First-principles data

[HSE06] amorphous Al2O3 on amorphous InGaZn4O7, added N atom (bonded to 1 N at 1.40 Å, 2 Al at 1.92 to 1.98 Å and 1 Zn at 2.05 Å; 0.7 Å into the amorphous Al2O3 from the interface) at an O vacancy with 2 N in place of 2 O beside it (charge +3; spin moment 1 μB; 0.8 Å into the amorphous Al2O3 from the interface) in a stack (remark: one small model of the interface; includes a wider rearrangement of the stack; atoms move off their sites): q_IAO(N) in the ground state = -0.74 e